Calculations on a neutral vacant Na site (site 2 of 4) in triclinic sodium orthotitanate (P$\bar{1}$, triclinic) (36-atom cell, from the pure elements) with SevenNet-0 (machine-learned potential) yield a formation enthalpy of 3.08 eV.

With GGA-PBEsol, we obtain for tetragonal V$_5$RuFe$_4$(101) surface (P4/mmm, tetragonal) (8.5 Å film) (remark: doubtful) an avg. NN distance r$_{NN}$ of 2.350 Å, a vertical distance between the film's topmost and bottommost nuclei of 7.597 Å and a smallest interatomic separation of 2.243 Å.

Calculations on orthorhombic CaAl$_2$Se$_4$ (Cccm, orthorhombic) with DSH yield a calculated maximum bandgap in the neighbourhood of the Fermi energy of 4.484 eV and a calculated highest occupied to lowest unoccupied eigenvalue gap of 4.484 eV.

With r²SCAN, we obtain for tetragonal RuCo$_2$GeSi$_2$ (P4mm, tetragonal) (remark: doubtful) a volume per atom of 11.7 Å³/atom.

With HSE, we obtain for Se substituting for As in AgIn2AsS2 (I-4m2) (1 in 5) a calculated maximum bandgap in the neighbourhood of the Fermi energy of 0.668 eV and a calculated highest occupied to lowest unoccupied eigenvalue gap of 0.000 eV.

Calculations on the neutral H interstitial in tetragonal Mn$_2$CuGe (P4/mmm, tetragonal) (32-atom cell) with GGA-PBEsol yield a density of electronic states g(E) within roughly 0.4 eV on either side of the Fermi level of 0.590 states/eV per atom, a spin polarization around the Fermi energy of -8.71 %, a net spin magnetization integrated over the cell of 39.16 μ_B and a maximum site-projected spin moment of 2.487 μ_B.

Calculations on hexagonal IrGa$_2$(10$\bar{1}$0) surface (P$\bar{6}$2m, hexagonal) (6.1 Å film) with SevenNet-l3i5 (machine-learned potential) yield a γ$_{surf}$ of 1.02 J m⁻².

Calculations on trigonal IrNi$_2$Sb$_6$(10$\bar{1}$1) surface (P$\bar{3}$1m, trigonal) (11.3 Å film) with r²SCAN yield a γ$_{surf}$ of 0.91 J m⁻².

With r²SCAN, we obtain for a Mn-on-Nb substitution (8-fold site) in gamma-pentaniobium trisilicide (1 in 20) a ΔE$_{sub}$ of 0.65 eV.

Calculations on monoclinic Ag$_2$MnCr$_2$S$_6$(010) surface (C2/m, monoclinic) (15.4 Å film) with r2SCAN+rVV10 (remark: doubtful: it includes the strain energy of another functional's geometry) yield a γ$_{surf}$ of 0.84 J m⁻².

Calculations on rhombohedral Sc$_2$SiSe(11$\bar{2}$0) surface (R$\bar{3}$m, rhombohedral) (3.8 Å film) with HSE yield a calculated E$_g$^dir of 1.028 eV.

With GGA-PBEsol, we obtain for La2Fe3CoAs2N2 (Cm) an average distance from Co to the nearest atom of 1.787 Å and an average distance from Fe to the nearest atom of 1.757 Å.

With HSE, we obtain for tetragonal Ag$_8$Al(001) surface (I4/mmm, tetragonal) (8.1 Å film) a calculated band gap of 0.00 eV.

With TASK, we obtain for orthorhombic ordered PbSnS$_{1.5}$Te$_{0.5}$ (Amm2, orthorhombic) a hole effective mass (harmonic mean over directions) of 0.137 m₀.

With HSE, we obtain for the (010) surface of Rb2HOBr (P21/m) (8.8 Å film) an EA of 1.21 eV.

With GGA-PBEsol, we obtain for the (010) surface of La6SbTe3S2 (C2/m) (19.6 Å film) a vacuum work function of 2.52 eV.

Calculations on hexagonal Sc$_3$Co$_2$In$_4$ (P$\bar{6}$, hexagonal) with PBEsol+DMFT yield a largest persistent d-electron local moment in the paramagnet of 0.488 μ_B and a highest instantaneous on-site magnetic moment of the d electrons of 1.444 μ_B.

Calculations on monoclinic Bi$_2$Sb$_4$S$_4$Te$_5$ (Cm, monoclinic) with PET-MAD-S 1.6+D3(BJ) (machine-learned potential) (remark: without LO-TO splitting) yield a maximum zone-center phonon frequency (no LO-TO splitting) of 261 cm-1.

Calculations on a P-on-N substitution (next to 3 Hf and 3 Nb) in hexagonal HfNbN$_2$ (P$\bar{6}$m2, hexagonal) (1 in 24) with HSE yield a ΔE$_{sub}$ of 3.47 eV.

With r²SCAN, we obtain for Sc8FeCu2 (C2/m) a length of lattice vector a of 15.69 Å, a b-axis length of 4.753 Å, a c-axis lattice parameter of 6.200 Å, a density of 4.128 g/cm3, an avg. NN distance r$_{NN}$ of 2.592 Å and a ∠(a, c) of the conventional cell of 109.2 °.

Calculations on tetragonal Ti$_2$V$_2$Ir (I4/mmm, tetragonal) with PET-OMAD-S (machine-learned potential) yield a bulk modulus K of 173 GPa.

With PET-MAD-S 1.6 (machine-learned potential), we obtain for hexagonal Nb$_3$Ti$_3$Ge$_2$Si (P$\bar{6}$2m, hexagonal) a Voigt–Reuss–Hill shear modulus of 87.19 GPa, an E$_{VRH}$ of 220.5 GPa, an elastic stiffness constant C$_{11}$ of 273.0 GPa, an elastic stiffness constant C$_{12}$ of 93.19 GPa, an elastic stiffness constant C$_{13}$ of 108.5 GPa and an elastic stiffness constant C$_{33}$ of 240.1 GPa.

Calculations on a neutral vacant Au site (site 3 of 5) in orthorhombic TaAu$_5$ (Amm2, orthorhombic) (36-atom cell, Ta-rich) with DFT-LDA (remark: doubtful: it includes the strain energy of another functional's geometry) yield a formation enthalpy of 1.41 eV.

Calculations on a neutral Y vacancy in Mg4YCu2 (R-3m) (28-atom cell, from the pure elements) with DFT-LDA (remark: doubtful: it includes the strain energy of another functional's geometry) yield a formation enthalpy of 1.93 eV.